Simulation summary

A two-dimensional (2D) nanosheet of TaInS2Se2 was studied in HSE03 (remark: doubtful), where its EA equals 5.21 eV.
A sheet of GeGaSbTe4 (+1.2% biaxial strain in its plane) was studied in GGA-PBEsol (remark: doubtful), where its EA equals 4.37 eV.
Within GGA-PBE, a two-dimensional (2D) nanosheet of MoTe2 (-0.5% in-plane biaxial strain) is found to have an EA of 3.76 eV.
Within optB86b-vdW, a sheet of InSbSe3 (remark: doubtful) is found to have an EA of 5.28 eV.
Within GGA-PBEsol, a sheet of AuBr (+6% uniaxial strain in its plane, at right angles to a shortest lattice vector, other dimensions held) is found to have an EA of 3.26 eV.
Within HSE, a two-dimensional (2D) nanosheet of H2MnO2 (-1% in-plane biaxial strain) is found to have an EA of 1.47 eV.
Within r²SCAN, a two-dimensional (2D) nanosheet of CdBrI (remark: doubtful) is found to have an EA of 3.74 eV.
Within GGA-PBEsol, a sheet of ZrSe2 is found to have an EA of 5.20 eV.
A sheet of Zr4S5Se3 was studied in HSE06@PBE, where its EA equals 4.81 eV.
A two-dimensional (2D) nanosheet of GaTe was studied in GGA-PBE, where its EA equals 3.85 eV.
Within GGA-PBE, a two-dimensional (2D) nanosheet of SnZrS4 (εyy = +2%, other strain components zero, y in-plane and ⊥ shortest lattice vector) is found to have an EA of 6.30 eV.
Within HSE06@PBE, a two-dimensional (2D) nanosheet of ordered InTe0.5Se0.5 (-1% in-plane biaxial strain) (remark: doubtful) is found to have an EA of 4.02 eV.
A two-dimensional (2D) nanosheet of HfSSe was studied in r²SCAN (remark: doubtful), where its EA equals 4.96 eV.
Within HSE06@PBE, a two-dimensional (2D) nanosheet of GeS (using the GeSe cell parameters) is found to have an EA of 3.29 eV.
Within GGA-PBE, a sheet of ScSbSe3 (remark: doubtful) is found to have an EA of 3.55 eV.
A two-dimensional (2D) nanosheet of Zr2TiS6 (-2.4% in-plane uniaxial strain perpendicular to the shortest lattice vector) was studied in r²SCAN, where its EA equals 5.59 eV.
Within DFT-LDA, a two-dimensional (2D) nanosheet of WTe2 is found to have an EA of 3.76 eV.
A sheet of GeBi2Te4 was studied in HSE06@PBE, where its EA equals 3.93 eV.
Within r²SCAN, a two-dimensional (2D) nanosheet of ordered Hf0.5Zr0.5SSe is found to have an EA of 5.23 eV.
Within DFT-LDA, a sheet of BiAs5Se2Te7 is found to have an EA of 4.84 eV.
Within r²SCAN, a two-dimensional (2D) nanosheet of ordered HfTe0.5Se0.5S (+1.5% in-plane biaxial strain) is found to have an EA of 4.88 eV.
A two-dimensional (2D) nanosheet of WS2 was studied in DFT-LDA, where its EA equals 4.06 eV.
Within GGA-PBEsol, a sheet of PbSe (+1% uniaxial strain in its plane, at right angles to a shortest lattice vector) is found to have an EA of 3.36 eV.
Within DFT-LDA, a two-dimensional (2D) nanosheet of ordered W0.5Mo0.5S2 (+2% in-plane uniaxial strain perpendicular to the shortest lattice vector) is found to have an EA of 4.36 eV.